r²SCAN predicts that Ag2Cu2Zn (R-3m) has a calculated density of 9.423 g/cm3, a nearest-neighbor distance averaged over all atoms of 2.623 Å, an a-axis lattice constant of 2.759 Å, a lattice constant c of 32.74 Å and an average distance from the Ag site to its 12 nearest neighbors of 2.801 Å.
GGA-PBEsol predicts that Mg3ZnPb2S4Se2 (P1, #1) (-0.75% biaxial strain in the (001) plane) has a CBM effective mass of 0.58 mₑ.
OFR2 gives Rb2ReF6 (P-3m1) (on the lattice of K2ReF6) a net magnetic moment μ of 0.3 Bohr magnetons per atom.
PBEsol+DMFT gives Co2SSe2 (R-3m) a largest screened d-shell local moment in the paramagnetic phase of 0.237 μ_B, a maximum short-time (τ = 0) d-shell moment of 1.385 μ_B and a quasiparticle mass renormalization of 1.478.